TiTaSi4 in No. 12, at the lattice parameters of ZrTiSi4 | r²SCAN | theoretical electronic band gap: 0.00 eV
CdHg2ZnS4 in Cm, -1% uniaxial strain along [100] | PET-OMat-S (machine-learned potential) | E(ε) − E(0): 0.554 meV per atom | axial stress under uniaxial loading (tensile positive): -0.710 GPa
InCd3La6 in No. 25, at the lattice parameters of La6Tl3In | HSE06 (remark: doubtful: it relaxed to a cell whose proportions differ from the given one's by over 8%) | theoretical electronic band gap: 0.00 eV
Ag4Au3 in No. 71, uniaxial [010] strain of +3.6%, laterally clamped | r²SCAN | density of states within about 0.2 eV of the Fermi energy: 0.236 states/eV per atom | E(ε) − E(0): 9.597 meV per atom | axial stress under uniaxial loading (tensile positive): 4.740 GPa
Mo5Y in No. 123, at the lattice parameters of ScMo5 | GGA-PBEsol | bulk resistivity × MFP, c direction: 13.86 10⁻¹⁶ Ω m²
In2Sc3YN6 in No. 10 | r²SCAN | harmonic average of the effective mass of holes over crystal directions: 0.388 m_e
IrPdO4 in Cmmm, +2.25% biaxial strain in the (001) plane, other dimensions held | HSE06 | lowest Γ-point phonon frequency excluding acoustic modes (imaginary reported as negative): 128.3 cm-1
InV2N in No. 166 | r²SCAN | electrical resistivity at 300 K: 46.6 uOhm cm